DFT results

| Formula | System | Theory | Remark | Piezoelectric tensor component e<sub>33</sub> [C/m²] | Piezoelectric tensor component e<sub>31</sub> [C/m²] | Piezoelectric tensor component e<sub>15</sub> [C/m²] | Effective e<sub>31</sub> of a clamped film [C/m²] |
|---|---|---|---|---|---|---|---|
| wurtzite GaN doped with 41.7% In on the cation sites | zero stress, single Ga<sub>28</sub>In<sub>20</sub>N<sub>48</sub> SQS, monodomain state | PBEsol | not checked against measurements | 0.95 | -0.50 | -0.35 | -0.80 |